Calculations on SrPdH<sub>6</sub> [R-3m, No. 166] with r2SCAN meta-GGA (remark: without LO-TO splitting) yield a highest phonon wavenumber at q = 0 (without LO–TO splitting) of 2036 cm^-1.